Simulation summary

At the DFT (PBEsol) level, Ta₂Nb₂V₂C₅N (space group Pm, no. 6) (-1% isotropic strain within the (001) plane) shows an electronic density of states near the Fermi level (within about 0.4 eV) of 0.480 states/eV per atom, an energy difference ΔE with respect to the unstrained lattice of 2.563 meV/atom and a mean biaxial stress (tension positive) of -3.530 GPa. According to GFN1-xTB (tight binding), NbW2MoS8 (space group Pmm2) has an electronic density of states near the Fermi level (within about 0.4 eV) of 0.298 states/eV per atom, an arithmetic mean of the Voigt and Reuss shear moduli of 27.23 GPa, a VRH Young's modulus of 70.36 GPa and a Poisson's ratio νH in the Hill approximation of 0.292. At the rVV10 level, GeInGa₃Te₇ (space group P3m1, no. 156) shows an electronic density of states near the Fermi level (within about 0.4 eV) of 0.491 states/eV per atom. At the DFT (PBE) level, In (space group R3̄m, no. 166) (remark: doubtful) shows an electronic density of states near the Fermi level (within about 0.4 eV) of 0.464 states/eV per atom. According to WC, NbNi9Ga2 (space group P4/mmm) (-2% biaxial strain in the (001) plane) (remark: doubtful: the average over energy may be far from the value at the Fermi level itself, and can even change the other way) has an electronic density of states near the Fermi level (within about 0.4 eV) of 0.532 states/eV per atom. According to LDA+U, W₂TiVO₈ (space group Immm, no. 71) (+2.4% isotropic strain within the (001) plane) (remark: not the ground state) has an electronic density of states near the Fermi level (within about 0.4 eV) of 0.271 states/eV per atom, a near-EF spin polarization of 5.25 % and a largest local magnetic moment (spin contribution) of 2.000 μ_B. At the WC level, Sn (space group Pm-3m) shows an electronic density of states near the Fermi level (within about 0.4 eV) of 0.566 states/eV per atom. At the r²SCAN+rVV10 level, Hf₃ZrNb₂N₆ (space group P3m1, no. 156) shows an electronic density of states near the Fermi level (within about 0.4 eV) of 0.365 states/eV per atom.